DFT results

amorphous InGaZnO4 (cooled at 270 K/ps), O atom (neighbours Ga at 1.90 Å (which has 5 O), Zn at 1.98 Å (4 O), Zn at 2.05 Å (4 O), In at 2.19 Å (5 O)), defect-free, quenched sample 1, 1 eV broadening, energy scale calibrated to ZnO's measured peak | r2SCAN with half a core hole (remark: such values missed their lab check; a learned potential made the glass) | onset of the O K-edge absorption (where the cross-section reaches 0.25 Mb) 532.11 eV | centroid of the O K-edge absorption (over 528 to 548 eV) 538.92 eV | peak energy of the O K-edge absorption (1st of 3 peaks) 534.5 eV | peak energy of the O K-edge absorption (2nd of 3 peaks) 536.6 eV | peak energy of the O K-edge absorption (3rd of 3 peaks) 539.3 eV
Si4O5N2 (amorphous), reaction Si-O + HF → Si-F + H-O of one molecule with one Si-O bond, at one 1.59 Å bond picked as typical, with the attacked Si bonded to 4 O, and the leaving O to 2 Si at an angle of 128° to the bond | r2SCAN on r2SCAN+rVV10 geometries (remark: not checked against measurements; a learned potential made the glass) | energy of the molecule beside the bond before it reacts (relative to the free gas and the empty glass) -0.27 eV
half-Heusler CaAuBi, r2SCAN structure | r2SCAN+SOC + Boltzmann transport with a constant mean free path (remark: the same calculation in r2SCAN missed its lab check; without dispersion, so weakly bound layers or chains may lie too far apart) | ordinary weak-field Hall coefficient at 295 K (negative if electron-like) -75.4 ×10⁻¹⁰ m³/C
elementary step CH2NH* + * → CH2N* + H* on tetragonal WSi2(112) with Si termination | r2SCAN+rVV10//rev-vdW-DF2 (remark: not checked against measurements) | reaction energy (each species adsorbed separately) -0.30 eV
polar orthorhombic (Pca21) HfO2 with La on 6.25% of the cation sites and compensating vacancies on 1.56% of the O sites, (001) film at +3% biaxial strain, one quasi-random Hf30La2O63 cell, single domain, axis 1 the long one and 3 along the polarization as counted from fluorite | LDA (remark: not checked against measurements) | elastic constant C44 82 GPa | elastic constant C55 54 GPa | elastic constant C66 90 GPa
RuAl (ruthenium aluminide) (#221), decohesion between adjacent (310) planes, cut between atomic planes 0.94 Å apart, with Ru and Al outermost on both sides | r²SCAN (remark: not checked against measurements; r2SCAN probably overstates the clean faces' magnetism) | relaxed work of separation (both faces together, in the 1×1 cell) 5.31 J/m² | rigid work of separation (both faces together, unrelaxed) 5.88 J/m² | peak traction (in rigid separation) 35.8 GPa | opening at the peak traction 0.6 Å | rigid work of separation per broken bond 0.52 eV
cyclo[C(CHCH)CCHCHCH] adsorbed on Ir(211) | rev-vdW-DF2 | shortest bond from adsorbate C to surface Ir 1.99 Å | longest C-C bond length within the adsorbate 1.50 Å
RuO4(g) + 2 N2H4(g) → Ru(s) + 2 N2(g) + 4 H2O(g) | RPBE//rev-vdW-DF2 (remark: this method missed its lab check, putting depositions too far uphill) | electronic reaction energy -6.79 eV | reaction free energy with each gas at 1 bar (200 °C) -9.16 eV | reaction free energy with each gas at 1 bar (300 °C) -9.61 eV | reaction free energy with each gas at 1 bar (400 °C) -10.06 eV
interstitial O in amorphous Ga-Zn oxide (Ga:Zn = 1:5), at a site where it rests at charge 0 as a peroxide ion, with O bonded to Zn at 1.93 Å, Zn at 2.08 Å, and O bonded to Zn at 1.94 Å, Zn at 1.98 Å, Fermi level at the conduction band minimum, against ½O2 | HISS (remark: a learned potential made the glass; not checked against measurements, and a related check on crystals missed; one site in one model; includes a lasting rearrangement of the glass) | formation energy (charge -2) -2.50 eV
Ti2N (dititanium nitride) (#136), diffusion of interstitial H, no tunneling, in the slowest direction, within the (001) plane | r2SCAN+rVV10 + harmonic transition-state theory on rescaled r2SCAN geometries and vibrations (remark: not checked against measurements; rough, as the barrier is comparable to kT) | log10 of the diffusivity in m²/s (100 °C) -19.6 | log10 of the diffusivity in m²/s (400 °C) -13.9 | log10 of the diffusivity in m²/s (800 °C) -11.2 | activation energy of diffusion (Arrhenius slope at 400 °C) 0.96 eV | log10 of the diffusion prefactor D0 in m²/s (400 °C) -6.7
beta-silicon nitride, P_Si–H_i pair, charge -1, spin 1/2, about C1 symmetry, nucleus: N with 3 Si at 1.72 to 1.74 Å, 3.0 Å from the atom with the most spin | HSE06 (remark: this charge is never the stable one) | principal ¹⁴N hyperfine value (smallest in size) 2.69 MHz | principal ¹⁴N hyperfine value (middle in size) 2.77 MHz | principal ¹⁴N hyperfine value (largest in size) 8.45 MHz | core-polarization part of the isotropic ¹⁴N hyperfine coupling -1.72 MHz
hydroxylated α-Al2O3(0001), with 15.3 bridging OH per nm², reaction O-AlMe(OiPr)* → O-AlMe(OH)* + MeCH=CH2 (alkene elimination; following O-H* + AlMe2(OiPr) → O-AlMe(OiPr)* + CH4; the grafted Al is bonded to one O and one OH of the surface), 1.37 nm² cell | HSE06-D3(BJ)//r2SCAN+rVV10 (remark: not checked against measurements) | reaction energy (to the separated products) 0.94 eV | reaction energy (to the adsorbed products, before desorption) 0.48 eV | desorption energy of the gaseous product 0.46 eV
isolated neutral Cl–Kr diatomic system, lowest electronic state found, relative to the separate atoms | scalar-relativistic LDA (remark: not checked against measurements) | interaction energy (1.1 Å apart) 80.53 eV | interaction energy (1.2 Å apart) 53.05 eV | interaction energy (1.3 Å apart) 35.30 eV | interaction energy (1.4 Å apart) 23.97 eV | interaction energy (1.5 Å apart) 16.79 eV | interaction energy (1.6 Å apart) 11.50 eV
gas-phase reaction HfCpCl3 + SiH3OSiOSiH3 → Hf(SiCl(OSiH3)2)CpCl2, second reactant: a molecular model of a twofold Si, which is a silylene; surface modeled: silica | ωB97M-V//ωB97X-D3(BJ) (remark: not checked against measurements; another of the model's groups binds in the highest saddle, which may lie too low) | transition-state enthalpy at 298 K (relative to the separated reactants, singlet path, step 1 of 2) -41.3 kJ/mol
Mo(CO)6 on Ta-ended bare θ-TaN(0001), coverage 1.12 per nm², intact | rev-vdW-DF2 (remark: the same calculation in r2SCAN+rVV10 missed its lab check; partly dissociated, with a bond stretched by over 18%; the surface is metastable, as it has a lower form; at best metastable, as a reacted form is lower in r2SCAN+rVV10) | adsorption energy (negative if bound) -7.42 eV
dangling bond on twofold Si-coordinated N with H added near the Si3N4/Si(001) interface, 4.4 Å into the amorphous Si3N4 from interface 1 | HSE06 (remark: one site in one model; a lower structure may be missing; not checked against measurements) | binding energy (positive if bound) relative to a free H atom (charge 0 before and after) 4.61 eV | binding energy (positive if bound) relative to a free H atom (Fermi level at the VBM of Si) 4.52 eV | binding energy (positive if bound) relative to a free H atom (Fermi level at mid-gap of Si) 3.95 eV | binding energy (positive if bound) relative to a free H atom (Fermi level at the CBM of Si) 3.39 eV